Computed values

Calculations on Ba4Nb4O11 [Cmmm] with r2SCAN yield an elastic stiffness constant C11 of 340 GPa, an elastic stiffness constant C12 of 87.0 GPa, an elastic stiffness constant C13 of 113 GPa, an elastic stiffness constant C22 of 232 GPa, an elastic stiffness constant C23 of 83.9 GPa and an elastic stiffness constant C33 of 338 GPa.
Calculations on AgAu4Sn [C2/m] with r2SCAN yield an elastic stiffness constant C44 of 17.2 GPa, an elastic stiffness constant C55 of 12.9 GPa, an elastic stiffness constant C66 of 21.7 GPa, an elastic stiffness constant C15 of 5.6 GPa, an elastic stiffness constant C25 of -1.2 GPa and an elastic stiffness constant C35 of -10.3 GPa.
With r2SCAN+rVV10, we obtain for CsBeI3 [C2/m] an elastic stiffness constant C44 of 7.5 GPa, an elastic stiffness constant C55 of 4.4 GPa, an elastic stiffness constant C66 of 10.3 GPa, an elastic stiffness constant C15 of 1.0 GPa, an elastic stiffness constant C25 of -0.2 GPa and an elastic stiffness constant C35 of 1.3 GPa.
Calculations on BaLa2O4 [Cmcm] with r2SCAN yield an elastic stiffness constant C11 of 189 GPa, an elastic stiffness constant C12 of 62.6 GPa, an elastic stiffness constant C13 of 52.4 GPa, an elastic stiffness constant C22 of 167 GPa, an elastic stiffness constant C23 of 82.2 GPa and an elastic stiffness constant C33 of 142 GPa.
Calculations on Sr2V2O7 [P-1] with r2SCAN yield an elastic stiffness constant C44 of 21.7 GPa, an elastic stiffness constant C55 of 42.0 GPa, an elastic stiffness constant C66 of 35.0 GPa, an elastic stiffness constant C14 of 2.5 GPa, an elastic stiffness constant C15 of -17.2 GPa and an elastic stiffness constant C16 of -13.1 GPa.
With r2SCAN+U, we obtain for Zn2Cr5(PO4)6 [P-1] an elastic stiffness constant C45 of -5.7 GPa, an elastic stiffness constant C46 of -6.9 GPa and an elastic stiffness constant C56 of 8.9 GPa.
Calculations on K2Co(H2P2O7)2·2H2O [P-1] with r2SCAN+U yield an elastic stiffness constant C11 of 67.5 GPa, an elastic stiffness constant C12 of 10.3 GPa, an elastic stiffness constant C13 of 5.1 GPa, an elastic stiffness constant C22 of 55.0 GPa, an elastic stiffness constant C23 of 16.2 GPa and an elastic stiffness constant C33 of 54.5 GPa.
With r2SCAN+rVV10, we obtain for Ba3As4O [P21/c] an elastic stiffness constant C44 of 18.4 GPa, an elastic stiffness constant C55 of 19.4 GPa, an elastic stiffness constant C66 of 17.7 GPa, an elastic stiffness constant C15 of 1.3 GPa, an elastic stiffness constant C25 of 0.3 GPa and an elastic stiffness constant C35 of 0.8 GPa.
Calculations on WRu3 [Imm2] with r2SCAN yield an elastic stiffness constant C44 of 183 GPa, an elastic stiffness constant C55 of 160 GPa and an elastic stiffness constant C66 of 169 GPa.
With r2SCAN, we obtain for TiNbCuAu [P4mm] an elastic stiffness constant C11 of 201 GPa, an elastic stiffness constant C12 of 173 GPa, an elastic stiffness constant C13 of 138 GPa, an elastic stiffness constant C33 of 248 GPa, an elastic stiffness constant C44 of 85.4 GPa and an elastic stiffness constant C66 of 90.7 GPa.
Calculations on α-dysprosium sesquisulfide with r2SCAN yield an elastic stiffness constant C44 of 55.7 GPa, an elastic stiffness constant C55 of 47.4 GPa and an elastic stiffness constant C66 of 44.1 GPa.
Calculations on FeCl2·2H2O [C2/m] with r2SCAN+U+rVV10 yield an elastic stiffness constant C46 of 5.7 GPa.